Task: estimate the r2SCAN meta-GGA result for a pair made of B on the Ga site and B on the Ga site in alpha-gallium nitride (charge +1, C1 symmetry, local vibrational mode: the 3rd highest of 13 found about its light atoms, mostly of atoms other than the defect's B and B) (remark: further local modes may be missing).
Answer: squared amplitude of the normalised mass-weighted eigenvector on one N atom at a distance of 1.53 Å from the defect B 0.28, fraction of the mode's kinetic energy on an N atom 1.52 Å from the defect's B (larger fraction of 2 such atoms) 0.27, proportion of the vibrational mode's kinetic energy carried by an N neighbour 1.52 Å away from the B of the defect (lesser share of 2 such neighbours) 0.25 and mode kinetic energy fraction on the defect B with the longer nearest-neighbor B–N distance 0.09